DFT results

Task: estimate the HISS result for a near-interface O vacancy with added NH, for a-HfO2 on a-In2O3 (2.0 Å into the amorphous HfO2 from interface 1) (remark: one site in one model; a lower state of another sort isn't counted; a lower structure may be missing; the passivant doesn't stay bonded at the defect; includes a wider rearrangement of the stack; not checked against measurements).
Answer: binding energy (positive if bound) relative to a free NH radical (charge +2 before and after) 2.40 eV

Task: estimate the HSE06 result for a V_O+NH defect near the interface of monoclinic-phase HfO2(001) on amorphous SiO2 (0.7 Å into the monoclinic HfO2 from interface 1) (remark: one site in one model; the passivant doesn't stay bonded at the defect; includes a wider rearrangement of the stack; not checked against measurements).
Answer: binding energy (positive if bound) relative to a free NH radical (Fermi level at the VBM of monoclinic HfO2) 5.56 eV